Computed values

According to r2SCAN+rVV10, hexagonal ordered W<sub>0.75</sub>Mo<sub>0.25</sub>SeS in P-6m2, hexagonal has an electron mass (in the ab plane) of 0.29 m_e.
According to r²SCAN, orthorhombic InPd<sub>2</sub>La in Pmma, orthorhombic has a wavelength (dip in reflectance) of 460 nm and a reflectance (dip in reflectance) of 45 %.